r2SCAN run on YCu₃AsP [#156], 1/1 superlattice finished: V/N = 15.5 Å3/atom
r2SCAN run on La₂Lu₂SiGeO [#123], 2/2 superlattice finished: V/N = 23.2 Å3/atom